V2AlC (P63/mmc), Pd migration by the interstitial mechanism; r2SCAN meta-GGA; Pd magnetic moment in the lowest-energy configuration: 0 μ_B; relaxation volume in the lowest-energy state: 18.0 Å³; shortest Pd-Al distance in the lowest-energy state: 2.19 Å; shortest Pd-V distance in the lowest-energy state: 2.74 Å